First-principles data

Crystal  Symmetry  Theory  Magnetic moment [μB per atom]
fcc hafnium  -  r²SCAN  0.00
MnP-type palladium monosilicide  -  r²SCAN  0.00
Y7V8SbO32  I-4  r2SCANh  0.00
rhombohedral HgGa₂Se₂  R-3m  optB86b-vdW  0.00
Ba3B2N4  P212121  HSE06  0.00
AlSbTe  Pnma  r2SCAN+rVV10  0.00
orthorhombic NiPdGe  Pnma  r²SCAN  0.00
PdCu6  R-3m  r²SCAN  0.00
monoclinic Mn₃Ga₂O₈  C2/m  r2SCAN+U  0.00
triclinic Cd₃Zn₈SnTe₁₂  P1  HSEsol  0.00
orthorhombic Sr₃Au₁₁  Immm  r²SCAN  0.00
monoclinic CaEuN₂  C2/m  r2SCAN+rVV10  1.56
La5AgTe4  Immm  r²SCAN  0.00
rhombohedral CaGeSe₂  R-3m  r2SCAN+rVV10  0.00
tetragonal InAlTe₂  I4/mcm  r²SCAN  0.00
cubic CaYIr₄  F-43m  r2SCAN+rVV10  0.00